FeAl3 (space group P42/mnm); DFT (LDA) (remark: doubtful: the gap is so narrow that the bands may be crossed or inverted); calculated energy band gap: 0.10 eV